Computed values

- solid C13H36Si4 (SMILES C[Si](C)(C)C([Si](C)(C)C)([Si](C)(C)C)[Si](C)(C)C), molecular crystal, space group P213, 4 formula units per primitive cell: rev-vdW-DF2 density 1.052 g/cm³, lattice constant 12.440 Å, lowest optical phonon wavenumber at Γ 29 cm-1
- cation-codoped polar orthorhombic Hf0.5Zr0.5O2 containing Al (6.25% of cation sites) and Ta (6.25% of cation sites), fully relaxed Hf14Zr14Al2Ta2O64 supercell, one special quasi-random structure: r²SCAN+rVV10 density 8.185 g/cm³, effective polar phonon frequency 305 cm-1
- monoclinic (P21/c) Hf0.5Zr0.5O2 with Ga on 6.25% of the cation sites and compensating vacancies on 1.56% of the O sites, clamped to the polar phase's (001) plane at 0% biaxial strain, in its own lowest orientation, one quasi-random Hf15Zr15Ga2O63 cell: r²SCAN+rVV10 density 7.860 g/cm³, effective polar phonon frequency 343 cm-1
- Rh (No. 225), B atoms randomly occupying interstitial sites, concentration of 12.0 per 100 host sites: PBEsol density 11.9 g/cm³, volume change from the perfect crystal with as many sites (uncertain by 0.5 points or more) 7.7 %
- Ba-doped polar orthorhombic HfO2 (Pca2₁) with Ba on 3.12% of cation sites and charge-compensating vacancies on 1.56% of O sites, (001)-oriented film at 0% biaxial strain, single Hf31BaO63 special quasirandom structure: r²SCAN+rVV10 density 10.369 g/cm³, effective polar phonon frequency 304 cm-1
- CoSi2 (No. 225), vacancies created by randomly removing Co atoms, 12.1 defects per 100 lattice sites, i.e. 36% of the Co sublattice: PBEsol density 4.37 g/cm³, volume change from the perfect crystal with as many sites (uncertain by 0.5 points or more) -5.0 %
- wurtzite Al0.75Sc0.25N doped with O (6.25% of anion sites), charge-compensated by cation vacancies (2.08% of cation sites), (0001)-oriented film at +3% biaxial strain, single Al35Sc12N45O3 special quasirandom structure: r²SCAN+rVV10 density 3.244 g/cm³, effective polar phonon frequency (perpendicular to c) 585 cm-1, effective polar phonon frequency (along c) 473 cm-1
- m-Hf0.5Zr0.5O2 (space group P21/c) with substitutional Al at 12.5% and Ce at 6.25% of cation sites plus charge-compensating vacancies at 3.12% of O sites, fully relaxed Hf13Zr13Al4Ce2O62 supercell, one special quasi-random structure: r²SCAN+rVV10 density 7.393 g/cm³, effective polar phonon frequency 333 cm-1
- Ir (No. 225), B atoms randomly occupying interstitial sites, concentration of 5.8 per 100 host sites: PBEsol density 21.9 g/cm³, volume change from the perfect crystal with as many sites (uncertain by 0.5 points or more) 3.5 %
- TiSi2 (No. 70), O atoms randomly occupying interstitial sites, concentration of 6.2 per 100 host sites: PBEsol (remark: the interstitials may not be on their most stable site) density 4.13 g/cm³, volume change from the perfect crystal with as many sites (uncertain by 0.5 points or more) 4.0 %
- wurtzite AlN with Hf on 6.25% of the cation sites and compensating vacancies on 2.08% of the cation sites, (0001) film at -3% biaxial strain, one quasi-random Al44Hf3N48 cell: r²SCAN+rVV10 density 4.058 g/cm³, effective polar phonon frequency (perpendicular to c) 683 cm-1, effective polar phonon frequency (along c) 619 cm-1
- a-Ir35Si65, melted and then quenched: PBEsol (remark: a learned potential made the glass) density 9.31 g/cm³